{"formula": "KNaPd3PtSe6", "sg": "P3m1", "xc": "r2SCAN+rVV10", "net moment [μB/atom]": 0.0}
{"formula": "gallium aluminum phosphide GaAlP2", "sg": "Pmc2_1, orthorhombic", "xc": "r²SCAN", "net moment [μB/atom]": 0.0}
{"formula": "molybdenum chromium aluminum boride MoCrAlB2", "sg": "Cmcm, orthorhombic", "xc": "r²SCAN", "net moment [μB/atom]": 0.0}
{"formula": "lithium copper sulfide Li2Cu5S5", "sg": "C2, monoclinic", "xc": "r²SCAN", "net moment [μB/atom]": 0.0}
{"formula": "Ba6Cu3Sn3SbTe16", "sg": "R3c, rhombohedral", "xc": "HSE", "net moment [μB/atom]": 0.0}
{"formula": "Cd-In-Al compound Cd3In4Al", "sg": "I4/mmm, tetragonal", "xc": "r2SCAN+rVV10", "net moment [μB/atom]": 0.0}
{"formula": "Li5Cu3Ti3GeO12", "sg": "P-1, triclinic", "xc": "r2SCAN+U", "net moment [μB/atom]": 0.0}
{"formula": "platinum tin telluride PtSnTe", "sg": "Pca2_1, orthorhombic", "xc": "r2SCAN+rVV10", "net moment [μB/atom]": 0.0}
{"formula": "SbOCl", "sg": "R-3, rhombohedral", "xc": "optB88-vdW", "net moment [μB/atom]": 0.0}
{"formula": "scandium titanium oxide Sc6Ti2O13", "sg": "Amm2, orthorhombic", "xc": "DFT-LDA", "net moment [μB/atom]": 0.0}
{"formula": "gadolinium hafnium oxide Gd2Hf4O11", "sg": "Cm, monoclinic", "xc": "r²SCAN", "net moment [μB/atom]": 0.0}
{"formula": "LiAsTe2", "sg": "C2/m, monoclinic", "xc": "r2SCAN+rVV10", "net moment [μB/atom]": 0.0}
{"formula": "KMo2O4", "sg": "P-1", "xc": "HSE", "net moment [μB/atom]": 0.0}
{"formula": "Y3GeS2", "sg": "Immm, orthorhombic", "xc": "r²SCAN", "net moment [μB/atom]": 0.0}
{"formula": "LaTiSbO6", "sg": "P312, trigonal", "xc": "r²SCAN", "net moment [μB/atom]": 0.0}
{"formula": "3R-MoS2", "xc": "r2SCAN+rVV10", "net moment [μB/atom]": 0.0}
{"formula": "Hf-Nb-Re-Os compound Hf3NbRe3Os", "sg": "P4mm, tetragonal", "xc": "r2SCAN+rVV10", "net moment [μB/atom]": 0.0}
{"formula": "Ni2Cr2Ge2O9", "sg": "P-3c1", "xc": "r2SCAN+U", "net moment [μB/atom]": 0.0}
{"formula": "zirconium tungsten germanide Zr4WGe3", "sg": "P-31m, trigonal", "xc": "r²SCAN", "net moment [μB/atom]": 0.0}
{"formula": "MgZn2Al3Sb3Te3", "sg": "P21", "xc": "r2SCANh", "net moment [μB/atom]": 0.0}
{"formula": "3C-SiC", "sg": "F-43m, cubic", "xc": "r²SCAN", "net moment [μB/atom]": 0.0}
{"formula": "GeSb2Te4", "sg": "Pnma, orthorhombic", "xc": "r²SCAN", "net moment [μB/atom]": 0.0}
{"formula": "ZrSi2-type HfSi2", "xc": "r2SCAN+D4", "net moment [μB/atom]": 0.0}
{"formula": "Cu2O3", "sg": "R-3c", "xc": "r2SCAN+U", "net moment [μB/atom]": 0.0}